DFT results

Task: estimate the PBEsol+DMFT result for RhPt₅Zr₄Y₂ [I4/mmm].
Answer: long-time d-shell moment in the paramagnet (maximum over sites) 0.072 Bohr magnetons, maximum instantaneous local moment of a d shell 1.232 Bohr magnetons and quasi-particle mass in units of the bare band mass 1.012

Task: estimate the PBEsol+DMFT result for Ni7Ge [Fm-3m].
Answer: long-time d-shell moment in the paramagnet (maximum over sites) 0.278 Bohr magnetons, maximum instantaneous local moment of a d shell 1.044 Bohr magnetons and quasi-particle mass in units of the bare band mass 1.951

Task: estimate the PBEsol+DMFT result for TiHf₃N₄ [Cmmm].
Answer: long-time d-shell moment in the paramagnet (maximum over sites) 0.181 Bohr magnetons, maximum instantaneous local moment of a d shell 1.463 Bohr magnetons and quasi-particle mass in units of the bare band mass 1.130

Task: estimate the PBEsol+DMFT result for ZnRh₂Ta [I4/mmm].
Answer: long-time d-shell moment in the paramagnet (maximum over sites) 0.000 Bohr magnetons, maximum instantaneous local moment of a d shell 1.194 Bohr magnetons and quasi-particle mass in units of the bare band mass 1.049

Task: estimate the PBEsol+DMFT result for NiCaBa [P2₁/m] (under uniaxial strain of -2% in the [100] direction).
Answer: long-time d-shell moment in the paramagnet (maximum over sites) 0.076 Bohr magnetons, maximum instantaneous local moment of a d shell 0.880 Bohr magnetons and quasi-particle mass in units of the bare band mass 1.136

Task: estimate the PBEsol+DMFT result for stannite-type InMn₂CuSe₄ [I4̄2m] ((001) in-plane biaxial strain of -2.25%, no out-of-plane cell relaxation).
Answer: long-time d-shell moment in the paramagnet (maximum over sites) 4.786 Bohr magnetons and maximum instantaneous local moment of a d shell 4.809 Bohr magnetons

Q: What does PBEsol+DMFT give for CdFe2SiP [I4mm]?
A: The long-time d-shell moment in the paramagnet (maximum over sites) is 0.275 Bohr magnetons, the maximum instantaneous local moment of a d shell is 1.676 Bohr magnetons and the quasi-particle mass in units of the bare band mass is 1.359.

Q: What does PBEsol+DMFT give for NiIrGe₄ [P4/mmm]?
A: The long-time d-shell moment in the paramagnet (maximum over sites) is 0.048 Bohr magnetons, the maximum instantaneous local moment of a d shell is 0.983 Bohr magnetons and the quasi-particle mass in units of the bare band mass is 1.052.

Q: What does PBEsol+DMFT give for ScTiAl6 [P4/mmm]?
A: The long-time d-shell moment in the paramagnet (maximum over sites) is 0.144 Bohr magnetons, the maximum instantaneous local moment of a d shell is 1.653 Bohr magnetons and the quasi-particle mass in units of the bare band mass is 1.070.

Task: estimate the PBEsol+DMFT result for InIrRuZr [I4̄m2].
Answer: long-time d-shell moment in the paramagnet (maximum over sites) 0.025 Bohr magnetons, maximum instantaneous local moment of a d shell 1.440 Bohr magnetons and quasi-particle mass in units of the bare band mass 1.104

Task: estimate the PBEsol+DMFT result for MnCuYGe₂ [I4̄m2] (under uniaxial strain of -1.5% in the [110] direction).
Answer: long-time d-shell moment in the paramagnet (maximum over sites) 3.094 Bohr magnetons and maximum instantaneous local moment of a d shell 3.330 Bohr magnetons

Q: What does PBEsol+DMFT give for karelianite (V₂O₃) (-2.4% (101̄0) biaxial strain)?
A: The long-time d-shell moment in the paramagnet (maximum over sites) is 1.581 Bohr magnetons, the maximum instantaneous local moment of a d shell is 2.041 Bohr magnetons and the quasi-particle mass in units of the bare band mass is 4.666.

Task: estimate the PBEsol+DMFT result for Pd₅NiV₂ [I4/mmm].
Answer: long-time d-shell moment in the paramagnet (maximum over sites) 1.694 Bohr magnetons, maximum instantaneous local moment of a d shell 2.432 Bohr magnetons and quasi-particle mass in units of the bare band mass 2.574

Q: What does PBEsol+DMFT give for Co2AgAl [P3m1] (+2% uniaxial strain along [1-100])?
A: The long-time d-shell moment in the paramagnet (maximum over sites) is 1.301 Bohr magnetons, the maximum instantaneous local moment of a d shell is 1.782 Bohr magnetons and the quasi-particle mass in units of the bare band mass is 3.026.

Task: estimate the PBEsol+DMFT result for RuNbZrN₃ [P6₃22].
Answer: long-time d-shell moment in the paramagnet (maximum over sites) 0.170 Bohr magnetons, maximum instantaneous local moment of a d shell 1.566 Bohr magnetons and quasi-particle mass in units of the bare band mass 1.162

Task: estimate the PBEsol+DMFT result for Cu₂NiSr [R3̄m].
Answer: long-time d-shell moment in the paramagnet (maximum over sites) 0.110 Bohr magnetons, maximum instantaneous local moment of a d shell 0.939 Bohr magnetons and quasi-particle mass in units of the bare band mass 1.282

Task: estimate the PBEsol+DMFT result for AlCuCsF₆ [C2] (cell parameters taken from CsAgAlF₆).
Answer: long-time d-shell moment in the paramagnet (maximum over sites) 0.980 Bohr magnetons and maximum instantaneous local moment of a d shell 0.991 Bohr magnetons

Task: estimate the PBEsol+DMFT result for TiSeTe [P3̄m1].
Answer: long-time d-shell moment in the paramagnet (maximum over sites) 0.109 Bohr magnetons, maximum instantaneous local moment of a d shell 1.511 Bohr magnetons and quasi-particle mass in units of the bare band mass 1.155

Task: estimate the PBEsol+DMFT result for MoZr₂Ti [Fm3̄m].
Answer: long-time d-shell moment in the paramagnet (maximum over sites) 0.593 Bohr magnetons, maximum instantaneous local moment of a d shell 1.793 Bohr magnetons and quasi-particle mass in units of the bare band mass 1.247

Q: What does PBEsol+DMFT give for Cu2CdTiS4 [I-42m]?
A: The long-time d-shell moment in the paramagnet (maximum over sites) is 0.014 Bohr magnetons and the maximum instantaneous local moment of a d shell is 1.474 Bohr magnetons.

Task: estimate the PBEsol+DMFT result for A15 Nb₃Sb.
Answer: long-time d-shell moment in the paramagnet (maximum over sites) 0.022 Bohr magnetons, maximum instantaneous local moment of a d shell 1.738 Bohr magnetons and quasi-particle mass in units of the bare band mass 1.109

Task: estimate the PBEsol+DMFT result for AgTi [Pmma] ((010) in-plane biaxial strain of +2.4%, no out-of-plane cell relaxation).
Answer: long-time d-shell moment in the paramagnet (maximum over sites) 0.716 Bohr magnetons, maximum instantaneous local moment of a d shell 1.814 Bohr magnetons and quasi-particle mass in units of the bare band mass 1.665

Task: estimate the PBEsol+DMFT result for InCo₂PdSb [P3m1].
Answer: long-time d-shell moment in the paramagnet (maximum over sites) 0.348 Bohr magnetons, maximum instantaneous local moment of a d shell 1.449 Bohr magnetons and quasi-particle mass in units of the bare band mass 1.537

Q: What does PBEsol+DMFT give for VW₂Si₂Ge [Cmmm]?
A: The long-time d-shell moment in the paramagnet (maximum over sites) is 0.245 Bohr magnetons, the maximum instantaneous local moment of a d shell is 1.857 Bohr magnetons and the quasi-particle mass in units of the bare band mass is 1.109.

Task: estimate the PBEsol+DMFT result for Zr2VFe3 [R-3m] (at 16 GPa).
Answer: long-time d-shell moment in the paramagnet (maximum over sites) 0.538 Bohr magnetons, maximum instantaneous local moment of a d shell 1.872 Bohr magnetons and quasi-particle mass in units of the bare band mass 1.601

Task: estimate the PBEsol+DMFT result for Co₆Ti₄ScLu [I4/mmm].
Answer: long-time d-shell moment in the paramagnet (maximum over sites) 0.413 Bohr magnetons, maximum instantaneous local moment of a d shell 1.616 Bohr magnetons and quasi-particle mass in units of the bare band mass 1.608

Q: What does PBEsol+DMFT give for CuNi₇ [Fm3̄m] (cell parameters taken from Ni₇Ag)?
A: The long-time d-shell moment in the paramagnet (maximum over sites) is 0.381 Bohr magnetons, the maximum instantaneous local moment of a d shell is 1.039 Bohr magnetons and the quasi-particle mass in units of the bare band mass is 2.578.

Task: estimate the PBEsol+DMFT result for TiSe [P6̄m2].
Answer: long-time d-shell moment in the paramagnet (maximum over sites) 0.071 Bohr magnetons, maximum instantaneous local moment of a d shell 1.615 Bohr magnetons and quasi-particle mass in units of the bare band mass 1.285

Q: What does PBEsol+DMFT give for Ti₂Ge [I4/mcm]?
A: The long-time d-shell moment in the paramagnet (maximum over sites) is 0.081 Bohr magnetons, the maximum instantaneous local moment of a d shell is 1.649 Bohr magnetons and the quasi-particle mass in units of the bare band mass is 1.183.

Task: estimate the PBEsol+DMFT result for MoZrSi [Fmmm].
Answer: long-time d-shell moment in the paramagnet (maximum over sites) 0.122 Bohr magnetons, maximum instantaneous local moment of a d shell 1.783 Bohr magnetons and quasi-particle mass in units of the bare band mass 1.086

Task: estimate the PBEsol+DMFT result for VInF3 [Pm-3m] (-3% biaxial strain in the (111) plane).
Answer: long-time d-shell moment in the paramagnet (maximum over sites) 2.949 Bohr magnetons and maximum instantaneous local moment of a d shell 2.989 Bohr magnetons

Q: What does PBEsol+DMFT give for 2H-MoTe₂ (+2% (0001) biaxial strain)?
A: The long-time d-shell moment in the paramagnet (maximum over sites) is 0.035 Bohr magnetons and the maximum instantaneous local moment of a d shell is 1.799 Bohr magnetons.